Computed values

* Ti<sub>4</sub>CrN<sub>5</sub> in I4/mmm: DFT (LDA) (remark: not the ground state) net spin moment 0.00 μB per atom
* L12 AuCu<sub>3</sub>, Lu<sub>Au</sub>, substitution level 1/8: r2SCAN+SOC (remark: doubtful: it includes the strain energy of another functional's geometry) substitutional energy 0.03 eV